Calculated properties

| Formula | Space group | Theory | Remark | Density [g/cm3] | Lattice parameter c [Å] | Average La-site bond length (6 nearest neighbors) [Å] |
|---|---|---|---|---|---|---|
| LaMn2Sb2 | P-3m1 | GGA-PBEsol | doubtful | 6.624 | 7.269 | 3.211 |